DFT results

DFT (PBEsol) gives MoSiC2 [R3m] a formation energy of 0.30 eV/atom.
PET-OMAD-S+D3(BJ) (machine-learned potential) predicts that a sulfur-for-arsenic substitution (site 4 of 7) in ordered InP0.125As0.875 [Cm] (sublattice concentration 1/21) has a substitution energy of -0.72 eV.
DFT (r2SCAN) gives Ga2Ba3Si2 [C2/m] a lattice constant a of 6.633 Å, a lattice constant b of 19.77 Å and a lattice constant c of 4.265 Å.
PET-OMat-S (machine-learned potential) predicts that the (001) surface of PdBiSe [P213] (12.8 Å film) has a surface energy of 0.38 J/m2.
DFT (PBEsol) gives Rh substituting for Ru in TaRuNi4 [F-43m] (1 in 4) a density of states within about 0.4 eV of the Fermi level of 1.253 states/eV per atom, a spin polarisation near the Fermi level of -7.30 %, a net spin moment of the cell of 2.907 μB and a largest spin moment on one atom of 0.218 μB.
HISS gives a ZnRu4V3(11-20) slab [R-3m] (thickness t = 4.2 Å) a work function of 4.74 eV.
DFT (r2SCAN) gives the (001) surface of AgAs2 [P21/c] (7.7 Å film) a surface energy of 0.82 J/m2.
DFT (PBEsol) predicts that a SnCd2Pb2Se5(11-20) slab [R-3m] (thickness t = 4.2 Å) has an electron affinity of 3.57 eV.
PET-OMAD-S (machine-learned potential) predicts that a Ga3RuY3Ge2(10-10) slab [P-62m] (thickness t = 17.9 Å) has a surface energy of 1.21 J/m2.
SevenNet-l3i5 (machine-learned potential) predicts that the (11-20) surface of V2SnO6 [P-31m] (9.7 Å film) has a surface energy of 0.97 J/m2.
DFT (PBEsol) predicts that a phosphorus-for-selenium substitution in AuCr2Se4 [Fd-3m] (doped with 6.25% phosphorus) has a lattice constant a of 10.43 Å, a mean distance from the doped site to its 4 nearest neighbours of 2.348 Å and a change in volume per atom of -1.239 %.
hybrid DFT (HSE06) gives a bismuth-for-germanium substitution in zinc germanate [I4_1/amd] (sublattice concentration 1/4) (remark: doubtful) a calculated widest gap near the Fermi level of 0.647 eV, a net spin moment of the cell of 0.500 μB and a largest spin moment on one atom of 0.090 μB. Experiment gives undoped Zn2GeO4 (R-3) a band gap of 4.68 eV.